We ran DFT-r2SCAN on Si-site P at the (110) twin boundary in NiSi (MnP structure type) (optimal segregation site, A = 0.68 nm² per solute atom) and found that its distance from the P solute to the nearest Ni atom is 2.23 Å, its distance from the P solute to the nearest Si atom is 2.58 Å, its P solute charge from Bader analysis is -0.42 e and its V_Voronoi of the P solute is 12.3 Å3. When the gas-phase dissociative ionization e⁻ + Ga(NMe3) → Ga + NMe3⁺ + 2 e⁻ is calculated with CCSD(T)//ωB97X-D3(BJ) (remark: not checked against measurements), the Eth (thermochemical, 0 K) is 8.32 eV. We ran PBEsol + Boltzmann transport with a constant mean free path on Heusler ScCu2Ga (Fm-3m) (r2SCAN structure) (remark: not checked against measurements) and found that its transverse Lorentz-force magnetoresistance Δρ/ρ (mean over three axes, B × MFP = 100 T nm) is 0.75 %, its transverse Lorentz-force magnetoresistance Δρ/ρ (mean over three axes, B × MFP = 1000 T nm) is 39 %, its three-axis-averaged longitudinal orbital magnetoresistance at Bλ = 100 T·nm is 0.24 % and its three-axis-averaged longitudinal orbital magnetoresistance at Bλ = 1000 T·nm is 5.3 %. When a V_O–H complex near the a-Al2O3/bixbyite In2O3(001) interface (5.2 Å from interface 1 on the amorphous Al2O3 side) is calculated with DFT-r2SCAN (remark: one site in one model; a nearby site is lower; a lower state of another sort isn't counted; a lower structure may be missing; the passivant doesn't stay bonded at the defect; includes a wider rearrangement of the stack; not checked against measurements), the binding energy (positive if bound) relative to interstitial H 4.9 Å into the amorphous Al2O3 (Fermi level at the VBM of bixbyite In2O3) is 3.71 eV and the binding energy (positive if bound) relative to interstitial H 4.9 Å into the amorphous Al2O3 (Fermi level at the CBM of bixbyite In2O3) is 3.71 eV. When the gas-phase reaction Rh(allyl)(C2H4)2 → Rh(allyl)(C2H4) + C2H4 is calculated with a collision-limit estimate on r²SCAN-D4//PBE0-D3(BJ) (remark: not checked against measurements), the common logarithm of an upper bound on the high-pressure-limit rate constant in s⁻¹ at 200 °C is 3.9, the common logarithm of an upper bound on the high-pressure-limit rate constant in s⁻¹ at 300 °C is 6.4 and the common logarithm of an upper bound on the high-pressure-limit rate constant in s⁻¹ at 400 °C is 8.2. When the CS + S channel of gas-phase CS2 dissociation is calculated with PBE0-D3(BJ)//ωB97X-D3(BJ) (remark: not checked against measurements), the bond cleavage energy at 0 K is 4.93 eV. We ran r²SCAN+rVV10 on Hf(NMe2)4 adsorbed on diamond(100)-(2×1), with one H on each dimer atom (coverage 0.99 per nm², intact) and found that its d_min(H_ads···H_surf), nonbonded is 2.15 Å and its largest change in Hf-N bond length on adsorption is 0.011 Å. We ran scalar-relativistic CCSD(T) on the fluorine–indium neutral-atom pair in isolation (lowest-energy electronic solution found, classical scattering integral over the repulsive part of the pair potential, energy as ECM) (remark: not checked against measurements) and found that its MTCS at 100 eV is 3.20 Å², its MTCS at 300 eV is 1.88 Å², its MTCS at 1000 eV is 0.934 Å² and its MTCS at 3000 eV is 0.433 Å².